[PET-MAD-S 1.6 (machine-learned potential)] trigonal Ga2AlAsN2 (#156): stiffness matrix element C44 = 61.67 GPa, Poisson's ratio (Hill) = 0.305, Vickers hardness (empirical model) = 8.783 GPa, polycrystalline longitudinal sound velocity = 6.293 km/s, vt (polycrystal) = 3.330 km/s, Debye temperature ΘD from the average sound velocity = 457.5 K
[GW (G0W0@r2SCAN)] hexagonal WS2 (#194), fixed WSe2 cell: calculated band-gap energy = 1.09 eV [measured: unstrained WS2 (P63/mmc): band gap 1.3 eV (approximate)]
[HSE06] ReB2-type RuB2 (#194): min. optical phonon freq. at Γ (imag. as negative) = 182.6 cm-1
[r2SCAN+D3(BJ)] trigonal ordered NbS0.75Se1.25 (#156), +1.2% uniaxial deformation along [1-100] (remark: without LO-TO splitting): highest optical phonon frequency at Γ = 367 cm-1
[rMS-RPBEl] half-Heusler TiPtGe (#216), +1% uniaxial deformation along [111]: V/N = 17.7 Å³/atom
[PBEsol+SOC] trigonal YCu3As2 (#164): density of states N(E) averaged over approximately EF ± 0.2 eV = 0.090 states/eV per atom
[r2SCANh] zinc-blende GaAs (F-43m), +3% uniaxial strain along [001]: calculated lowest direct band-gap energy E_dir = 1.248 eV [measured: unstrained GaAs (zincblende, F-43m): band gap 1.5 eV]
[r2SCAN+D3(BJ)] orthorhombic K2MgH3F (#71): V/N = 15.1 Å³/atom
[HSE06] tetragonal TiVGe (#129): calculated band-gap energy = 0.00 eV
[PBEsol] CaLu2SnO6 (R3): K0 = 145 GPa
[HSE06] monoclinic Cs2CdZn2O4 (#12): formation enthalpy = -1.25 eV atom⁻¹
[rMS-RPBEl] Li2MgZnN2 (R3m): hole effective mass mh* harmonically averaged over directions = 0.415 m₀